First-principles data

Q: What does rev-vdW-DF2 give for the band of the symmetric Ga-C stretch of CH3 bonded to Ga (one mode per cell) at the reacting site after the step Hf-O-H* + GaMe3 → Hf-O-GaMe2* + CH4 (earlier: HfCl4 binds at O-H and loses Cl as HCl, then H2O replaces the grafted group's Cl with OH, releasing HCl (three times)) on α-cristobalite SiO₂(101) surface with 4.9 single silanol groups per nm² (in-plane cell area of 1.6 nm²) (remark: not checked against measurements; the product may have lower forms)?
A: The IR intensity per cell from the dynamic dipole normal to the surface is 0.5 km/mol.